[HSE06@PBE] HfSnS4 [P21]: calculated smallest direct gap = 1.558 eV
[PBE] Sr2SnBiP2 [P4mm]: volume = 30.0 Å³/atom
[PBEsol] C54 TiSi2 (001) surface, d_slab = 4.3 Å: density of states within about 0.2 eV of the Fermi level = 0.795 states/eV per atom
[PBEsol] ZrSiC2 [P63mc], (10-10) surface, 8.6 Å film: electron affinity = 2.94 eV
[SevenNet-0 (machine-learned potential)] CoCuAl2 [P4/mmm], Cu_Al^{×}, 32-atom simulation cell, with respect to the elemental phases: formation energy = 0.74 eV
[MACE-MPA-0 (machine-learned potential)] TaMoS4 [Cm] (remark: doubtful: it includes the strain energy of another functional's geometry): formation energy = -0.93 eV/atom
[MACE-MPA-0 (machine-learned potential)] AlP3O9 [Cc]: formation energy = -2.52 eV/atom
[MACE-MPA-0 (machine-learned potential)] ordered Sn0.5Ge0.5O2 [Cmmm]: volume = 11.1 Å³/atom
[PBE] dhcp Al [P63/mmc], (10-10) surface, 4.9 Å film: calculated band gap = 0.00 eV [measured: bulk Al (phase not stated): band gap 0 eV (a metal, no gap)]
[optB86b-vdW] zinc-blende Si0.5Ge0.5: elastic Debye temperature = 441.5 K
[PBEsol] GaAlPAs [R3m], Fe_Ga, substituted fraction x = 1/7 (remark: doubtful: the moment doesn't fit the electron count, so bands are partly filled on this k-mesh): net spin moment of the cell = 4.559 μB, largest spin moment on one atom = 3.048 μB
[HSE06] CdHgSTe [R3m], (11-20) surface, 4.4 Å film: calculated band gap = 2.37 eV